{"compound": "hexagonal Sn", "space_group": "P6_3/mmc, No. 194", "method": "GGA-PBE", "lattice constant a [Å]": 4.699, "lattice constant c [Å]": 15.36, "density [g/cm³]": 5.367, "mean distance to the nearest neighbour [Å]": 2.874, "shortest distance between two atoms other than H [Å]": 2.871, "measured": "Sn (β (white), I41/amd): density = 7.31 g/cm³ (293 K)"}
{"compound": "tetragonal ordered ZnSe0.2Te0.8", "space_group": "I-4, No. 82", "method": "PBEsol+U", "hole mass (harmonic mean over directions) [m_e]": 0.216}
{"compound": "orthorhombic Li3Ag2F5", "space_group": "Immm, No. 71", "method": "r²SCAN", "remark": "doubtful: it includes the strain energy of another functional's geometry", "formation energy [eV per atom]": -2.3}
{"compound": "C14 HfAl2", "space_group": "P63/mmc", "system": "(10-10) surface, 9.0 Å film", "method": "r²SCAN", "surface energy [J/m²]": 1.9}
{"compound": "tetragonal ordered Ga0.8Al0.2As", "space_group": "I-4, No. 82", "method": "PET-OMat-S+D3(BJ) (machine-learned potential)", "lowest optical phonon at the zone centre (negative if imaginary) [cm⁻¹]": 84.05}
{"compound": "monoclinic ordered CdS0.25Te0.25Se0.5", "space_group": "Pm, No. 6", "method": "Stillinger-Weber (force field)", "shear modulus (Hill average) [GPa]": 29.17, "Young's modulus (Hill average) [GPa]": 73.67, "highest zone-centre vibration of the computed cell [cm⁻¹]": 353.0, "energy of mixing from Cd4SSe3 and Cd4STe3 in the Pmm2 structure [meV/atom]": 8.651, "Poisson's ratio (Hill average)": 0.263, "longitudinal speed of sound in a polycrystal [km/s]": 4.020}
{"compound": "monoclinic AuAl", "space_group": "P2_1/m, No. 11", "method": "PET-OMat-S (machine-learned potential)", "volume [Å³ per atom]": 18}
{"compound": "VO2(R)", "method": "GGA-PBE", "density of states within about 0.2 eV of the Fermi level [states/eV per atom]": 0.473, "spin polarisation near the Fermi level [%]": 97.60, "largest spin moment on one atom [μB]": 1.036}
{"compound": "trigonal ordered W0.5Mo0.5N", "space_group": "P3m1, No. 156", "system": "neutral point defect B_i, vs. pure elements, 36 atoms/cell", "method": "PET-OMat-S (machine-learned potential)", "formation energy [eV]": 0.1}
{"compound": "tetragonal ordered Hf0.2Zr0.8O2", "space_group": "I4/m, No. 87", "system": "point defect Nb_Hf, 1 out of 4", "method": "GGA-PBE", "remark": "doubtful", "largest spin moment on one atom [μB]": 0.548}
{"compound": "A-type Y2O3(0001) surface", "space_group": "P-3m1, No. 164", "system": "5.9 Å slab", "method": "HSE06@PBE", "computed band gap [eV]": 5.5, "measured": "bulk Y2O3 (Ia-3): band gap = 5.6 eV (approximate)"}
{"compound": "InAlO3", "space_group": "R32", "method": "vdW-DF-cx", "mean electron effective mass [electron masses]": 0.24}
{"compound": "CdI2-type HfS2", "system": "2D slab, number of layers: 3", "method": "PBE+D3(BJ)", "ionization potential [eV]": 6.3}
{"compound": "cubic Ba2ZrPbO6", "space_group": "Fm-3m, No. 225", "method": "GGA-PBEsol", "lattice constant a [Å]": 8.466}
{"compound": "α-cristobalite GeO2", "method": "GGA-PBE", "mean electron effective mass [electron masses]": 0.47}
{"compound": "GeSe", "system": "Tl substituting for Ge in a sheet, 25% Tl", "method": "MS2", "remark": "doubtful", "work function [eV]": 4.4}
{"compound": "δ-GaSe", "space_group": "P63mc", "method": "PBE+D3(BJ)", "mean electron effective mass [electron masses]": 0.11, "measured": "GaSe (phase not stated): electron mass = 1.6 m_e (along c, indirect-gap conduction band minimum)"}
{"compound": "monoclinic MgGeO2", "space_group": "P2_1/m, No. 11", "method": "SevenNet-l3i5 (machine-learned potential)", "remark": "doubtful: it relaxed to a cell whose proportions differ from the given one's by over 8%", "volume [Å³ per atom]": 14}
{"compound": "orthorhombic GaAl2P3(010) surface", "space_group": "Imm2, No. 44", "system": "11.6 Å slab", "method": "GLLB-SC", "computed band gap [eV]": 2.4}
{"compound": "orthorhombic ordered SnS1.5Te0.5", "space_group": "Ima2, No. 46", "system": "neutral point defect O_i, vs. pure elements, 24 atoms/cell", "method": "MACE-MPA-0 (machine-learned potential)", "formation energy [eV]": -1.2}
{"compound": "rhombohedral InSe", "system": "point defect Zn_In (site 1 of 2), 1 out of 14", "method": "DFT-LDA", "remark": "doubtful: it includes the strain energy of another functional's geometry", "substitution energy [eV]": 0.5}
{"compound": "matlockite (PbFCl)", "space_group": "P4/nmm", "system": "(100) surface, 4.1 Å film", "method": "GGA-PBEsol", "ionization potential [eV]": 7.0}
{"compound": "Ga3PAsSb", "space_group": "P3m1", "system": "(11-20) surface, 4.1 Å film", "method": "DFT-LDA", "electron affinity [eV]": 4.0}
{"compound": "monoclinic Ga2GeSiO7(010) surface", "space_group": "Cm, No. 8", "system": "4.1 Å slab", "method": "GGA-PBEsol", "computed smallest direct gap [eV]": 1.800}
{"compound": "CuSe", "space_group": "P4/nmm", "system": "sheet, 1 layer", "method": "DFT-LDA", "density of states within about 0.2 eV of the Fermi level [states/eV per atom]": 0.685}
{"compound": "KMgBi", "system": "(100) film, about 7 Å thick (on the ordered crystal's own axes), with Tl for the outermost K", "method": "PBE+rVV10L", "ionization potential [eV]": 4.4}
{"compound": "MgO", "system": "neutral point defect Vac_Mg, 54-atom cell, Mg-rich growth conditions", "method": "MACE-MPA-0 (machine-learned potential)", "formation energy [eV]": 5.1}
{"compound": "hexagonal ordered Si0.5Sn0.5(0001) surface", "space_group": "P-6m2, No. 187", "system": "20.9 Å thick hydrogen-passivated film", "method": "HSE06@PBE", "ionization potential [eV]": 4.6}
{"compound": "rhombohedral Hf3Si3N8", "space_group": "R3, No. 146", "system": "neutral point defect Vac_N (next to 2 Si), vs. pure elements, 28 atoms/cell", "method": "GGA-PBE", "formation energy [eV]": 3.6}
{"compound": "rhombohedral MgAl2O4", "space_group": "R3m, No. 160", "method": "LAK", "computed widest gap near the Fermi level [eV]": 5.708, "computed gap between filled and empty levels [eV]": 5.708}
{"compound": "orthorhombic MoW5", "space_group": "Cmmm, No. 65", "method": "MACE-MPA-0 (machine-learned potential)", "formation energy [eV per atom]": 0.0}
{"compound": "tetragonal ordered Cd0.2Hg0.8Se(100) surface", "space_group": "I-4m2, No. 119", "system": "8.9 Å slab", "method": "r2SCAN+D3(BJ)", "computed smallest direct gap [eV]": 0.889}